Calculated properties

According to DFT-PBEsol, an ordered CdS0.4Se0.2Te0.4(11-20) slab in R3m, rhombohedral (4.3 Å thick) has a surface energy of 0.24 J/m2. According to DFT-PBE, a tantalum arsenide(100) slab in I41md, tetragonal (5.2 Å thick) has a work function of 4.65 eV. According to DFT-PBE, a Ga3P2Sb(11-20) slab in P3m1, trigonal (6.0 Å thick) (remark: doubtful: it includes the strain energy of another functional's geometry) has a surface energy of 0.52 J/m2. According to PBE+D3(BJ), a neutral Cd vacancy in wurtzite CdTe in P63mc (36-atom cell) (remark: doubtful) has a net spin moment of the cell of 0.498 μB and a largest spin moment on one atom of 0.042 μB. According to DFT-PBE, a neutral missing nitrogen atom in Nb2VCN2 in I4/mmm, tetragonal (simulation box of 30 atoms) has a mean outward shift of the defect site's first shell of neighbours of -0.077 Å and a largest shift of a host atom of 0.287 Å. According to DFT-PBE, Cu substituting for Ca (site 3 of 3) in rhombohedral Ca3SiO5 in R3m (1 in 9) has a lattice constant a of 7.151 Å, a lattice constant c of 25.04 Å, a mean distance from the doped site to its 6 nearest neighbours of 2.319 Å and a change in volume per atom of -1.628 %. According to DFT-PBEsol, Ni2GaAs in Pmn21, orthorhombic has a volume of 13.2 Å³/atom. At the PET-OMat-S (machine-learned potential) level, a neutral native silicon interstitial in MoSi4C5 in P3m1, trigonal (40-site supercell, all Δμ = 0 relative to the elemental phases) shows a formation energy of 1.75 eV.